With DD-PBE0 on HSE06 geometries, we obtain for the Zr–F complex (ZrAl–FO) in corundum (alumina) (charge -1, spin 1/2, about C1 symmetry, nucleus: F with 1 Al at 1.73 Å and 1 Zr at 2.11 Å, part of the defect, 2.11 Å from the atom with the most spin) a ¹⁹F isotropic hyperfine interaction A_iso of 57.1 MHz, an axial component b of the fluorine-19 hyperfine interaction (A∥ = a_iso + 2b) of 58.4 MHz and a net spin within the atom's Voronoi cell of 0.063 electrons.

Calculations on the Sr–F complex (SrHf–FO) in ordered Hf0.5Zr0.5O2 (space group Pc, #7) (polar orthorhombic phase, Hf and Zr in alternate (001) planes, charge 0, spin 1/2, on the O site with 2 Hf and 1 Zr at a mean 2.11 Å, about C1 symmetry, nucleus: F with 1 Zr at 2.15 Å, 1 Hf at 2.17 Å, 1 Sr at 2.25 Å and 1 O at 2.35 Å, part of the defect, 5.23 Å from the atom with the most spin) with DFT-HSE06 (remark: this charge is never the stable one; the defect's images may have set the spin's place; in a test radical the isotropic part was over 25% off the all-electron value) yield a ¹⁹F isotropic hyperfine interaction A_iso of -0.31 MHz and an axial component b of the fluorine-19 hyperfine interaction (A∥ = a_iso + 2b) of 2.23 MHz.

With DFT-HSE06, we obtain for the P–F complex (PSi–FO) in zircon-type hafnium silicate (charge -1, spin 1/2, about C1 symmetry, nucleus: F with 2 Hf at 2.06 to 2.21 Å and 1 O at 2.36 Å, part of the defect, 2.65 Å from the atom with the most spin) (remark: this charge is never the stable one; in a test radical the isotropic part was over 25% off the all-electron value) a ¹⁹F isotropic hyperfine interaction A_iso of 185 MHz and an axial component b of the fluorine-19 hyperfine interaction (A∥ = a_iso + 2b) of 18.4 MHz.

Calculations on the Ge–F complex (GeLa–FO) in hexagonal lanthanum oxide (charge +1, spin 1/2, on the O site with 6 La at a mean 2.73 Å, about Cs symmetry, nucleus: F with 5 La at 2.54 to 2.91 Å, part of the defect, 3.3 Å from the atom with the most spin) with r2SCAN on HSE06 geometries (remark: this charge is never the stable one; in a test radical the isotropic part was over 25% off the all-electron value) yield a ¹⁹F isotropic hyperfine interaction A_iso of 38.3 MHz and an axial component b of the fluorine-19 hyperfine interaction (A∥ = a_iso + 2b) of 7.27 MHz.